DFT results

Calculations on a neutral Cu-on-Ir antisite defect in Ir4Cu3O12 (Im-3, #204) (38-atom supercell, referenced to the pure elements) with PET-OMAD-S (machine-learned potential) yield a formation energy of 0.72 eV.
Calculations on In3Ga2As2Sb3 (I-4m2, #119) with HISS yield a mean electron effective mass of 0.03 m_e.
Calculations on PdAu4 (I4/m, #87) with r²SCAN yield a volume of 17.0 Å³/atom.
Calculations on InAlAs2 (Amm2, #38) with HSE yield a density of states within about 0.4 eV of the Fermi level of 0.285 states/eV per atom.
Calculations on a (110) film of SrMnZrN3 (about 9 Å thick (on the ordered crystal's own axes), with Ba for the outermost Sr) with HSE (remark: doubtful) yield an ionization energy of 2.86 eV.
Calculations on Ta substituting for Nb in MgNb2Ir2 (P4/mbm, #127) (substituted fraction x = 1/12) with HSE yield a density of states within about 0.4 eV of the Fermi level of 0.454 states/eV per atom.
Calculations on TiVGe (I4/mmm, #139) with PET-OMat-S (machine-learned potential) yield a bulk modulus of 148 GPa.
With r2SCAN+rVV10, we obtain for a (100) slab of PbSe2 (I4/mcm, #140) (film 12.8 angstroms in thickness) a surface energy of 0.53 J/m2.
Calculations on Rb substituting for Ba in Ba2LaFeO6 (Fm-3m, #225) (substituted fraction x = 1/8) with HSE (remark: not the ground state) yield a computed widest gap near the Fermi level of 1.809 eV, a computed gap between filled and empty levels of 0.000 eV, a net spin moment of the cell of 13 μB and a largest spin moment on one atom of 2.852 μB.
Calculations on a neutral Zn interstitial in HgZn4STe4 (Cm) (30-atom cell, from the pure elements) with r²SCAN yield a formation energy of 1.53 eV.
Calculations on Co substituting for vanadium in TaV2 Laves phase (Fd-3m, #227) (substituted fraction x = 1/16) with HSE yield a substitution energy of -1.05 eV.
Calculations on a neutral missing Bi atom in NaFe2BiO6 (R3, #146) (calculated in a cell of 40 atoms) with SOGGA yield a computed gap between filled and empty levels of 0.000 eV.